Meep, on r2SCAN predicts that hexagonal InTi₄N₃ (P6₃/mmc) has a wire-grid polarisation extinction ratio for 365 nm light of 17.6 dB and a wire-grid polarizer transmittance at 365 nm of 63 %.
Meep, on r2SCAN with the gap of HSE06 predicts that Ba2FeO4 (P21/c) has a wire-grid polarisation extinction ratio for 365 nm light of 1.6 dB and a wire-grid polarizer transmittance at 365 nm of 92 %.
Meep, on r2SCAN gives TiNb2C2 (R-3m) a wire-grid polarisation extinction ratio for 365 nm light of 32.9 dB and a wire-grid polarizer transmittance at 365 nm of 65 %.
Meep, on r2SCAN predicts that rhombohedral Hf₂Te₃ (R3̄) has a wire-grid polarisation extinction ratio for 365 nm light of 21.4 dB and a wire-grid polarizer transmittance at 365 nm of 68 %.